We ran r²SCAN on amorphous Ti0.6Ba0.4O1.6 on 4H-SiC (remark: a learned potential made the glass) and found that its insulator density is 4.185 g/cm³ and its insulator's optical permittivity is 3.694.
We ran r2SCAN+rVV10 with HSE06 band edges on the CoAl(110)–rhombohedral perovskite-type LaAlO₃(101̄0) interface and found that its electron barrier is 1.87 eV.